crystal  system  method  attractive force drawing Ge back to the surface after 9.7 fs [eV/Å]  attractive force drawing Ge back to the surface after 20.75 fs [eV/Å]  attractive force drawing Ge back to the surface after 32.67 fs [eV/Å]  attractive force drawing Ge back to the surface after 43.49 fs [eV/Å]  attractive force drawing Ge back to the surface after 56.69 fs [eV/Å]  attractive force drawing Ge back to the surface after 72.09 fs [eV/Å]
(100)-oriented Si0.5Ge0.5 (2×1 surface reconstruction, termination of 1 H/dimer atom)  recoil ejection of Ge from the surface, kick along the outward normal to the Ge atom, which has 3 Ge-Ge and 1 Ge-Si bonds to the surface and lies 2.66 Å below the highest atom, 1.22 nm² cell at 0 K, one trajectory after a recoil of 11.21 eV  r²SCAN molecular dynamics  4.16  3.42  1.72  1.27  1.33  1.65